Computed values

- ordered IrGe0.5Si0.5 [Pmn21]: r2SCAN meta-GGA total magnetic moment per atom 0.00 μB/atom